Simulation summary

Arsenic at the selenium position (site 1 of 2) in a sheet of ZrSe₂I₂ (site fraction 1/12) was studied in HSE06, where its a equals 7.390 Å, its b lattice parameter equals 12.91 Å, its z_max − z_min of the atomic positions equals 4.306 Å, its average nearest-neighbor distance at the doped site equals 2.313 Å and its relative change in area per atom equals 1.004 %.
Within HSE06, YLuO3 in R3c is found to have an a of 5.708 Å, a unit-cell parameter c of 14.97 Å, a ρ_calc of 7.357 g/cm3, a nearest-neighbor distance averaged over all atoms of 2.198 Å and a minimum distance between any two atoms of 2.190 Å.
Oxygen at the nitrogen position (next to 3 Nb and 3 Ta) in Ta₂Nb₃CN₄ in P-6m2 (site fraction 1/16) was studied in r2SCAN, where its a equals 2.965 Å, its unit-cell parameter c equals 14.39 Å, its average bond length at the dopant site (6 nearest neighbors) equals 2.269 Å and its per-atom volume change ΔV/V_0 equals 0.105 %.
V₂CoAl intermetallic in I4/mmm was studied in r2SCAN, where its a equals 4.059 Å and its unit-cell parameter c equals 12.26 Å.
Within r2SCAN, LaRu₂GeP in I4mm is found to have an a of 4.178 Å, a unit-cell parameter c of 10.27 Å, a ρ_calc of 8.236 g/cm3, a nearest-neighbor distance averaged over all atoms of 2.531 Å and a minimum distance between any two atoms of 2.326 Å.
Al3P2Sb in Imm2 was studied in r2SCAN, where its a equals 4.031 Å, its b lattice parameter equals 12.10 Å and its unit-cell parameter c equals 5.700 Å.
Within HSE06, vanadium at the chromium position in rubidium gallium chromium oxide RbGaCr₂O₈ in C2/m (site fraction 1/6) is found to have an a of 8.899 Å, a b lattice parameter of 5.440 Å, a unit-cell parameter c of 8.123 Å, an average bond length at the dopant site (4 nearest neighbors) of 1.699 Å and a per-atom volume change ΔV/V_0 of 1.344 %.
Within HSE06, chromium at the germanium position in stannite-type Cu₂ZnGeS₄ (site fraction 1/5) is found to have an a of 5.310 Å, a unit-cell parameter c of 10.69 Å, an average bond length at the dopant site (4 nearest neighbors) of 2.225 Å and a per-atom volume change ΔV/V_0 of -0.313 %.
Gadolinium at the lanthanum position in SrLaIr intermetallic in P3m1 (site fraction 1/9) was studied in PBEsol, where its a equals 4.188 Å, its unit-cell parameter c equals 6.748 Å, its average bond length at the dopant site (3 nearest neighbors) equals 2.724 Å and its per-atom volume change ΔV/V_0 equals -0.719 %.
Within r2SCAN, the scandium germanide ScGe₂ in C2/c is found to have an a of 3.865 Å, a b lattice parameter of 15.09 Å and a unit-cell parameter c of 3.786 Å.
Within rev-vdW-DF2, Ge₂Se₃ in C2/m is found to have an a of 6.514 Å, a b lattice parameter of 3.757 Å, a unit-cell parameter c of 9.344 Å, a ρ_calc of 5.703 g/cm3, a nearest-neighbor distance averaged over all atoms of 2.637 Å and a mean nearest-neighbour (NN) distance of germanium for a coordination number of 6 of 2.693 Å.
Within r2SCAN, iron at the nickel position (11-fold site) in Ni₂Sn intermetallic in P6₃/mmc (site fraction 1/24) is found to have an a of 4.256 Å, a unit-cell parameter c of 5.226 Å, an average bond length at the dopant site (11 nearest neighbors) of 2.679 Å and a per-atom volume change ΔV/V_0 of 0.522 %.
When SrCd2Ge2 (I4/mmm) is measured, a = 4.56, c = 11.63 Å (ThCr2Si2 type, X-ray diffraction). Within r2SCAN, the strontium cadmium germanide SrCd₂Ge₂ in I4/mmm is found to have an a of 4.542 Å and a unit-cell parameter c of 11.60 Å.
Al substituting for Co in CuCoSnS4 in Imma (1 in 4) was studied in r2SCAN, where its a equals 7.035 Å, its b lattice parameter equals 7.179 Å, its unit-cell parameter c equals 10.03 Å, its average bond length at the dopant site (6 nearest neighbors) equals 2.435 Å and its per-atom volume change ΔV/V_0 equals 1.509 %.
Within r2SCAN, ScPd₂Ag intermetallic in P4/mmm is found to have an a of 4.138 Å and a unit-cell parameter c of 3.795 Å.
the tantalum tungsten oxide TaWO₄ in Cm was studied in r2SCAN+D3(BJ), where its a equals 9.989 Å, its b lattice parameter equals 2.884 Å, its unit-cell parameter c equals 5.011 Å, its ρ_calc equals 10.01 g/cm3, its nearest-neighbor distance averaged over all atoms equals 2.036 Å and its β (conventional cell) equals 99.77 deg.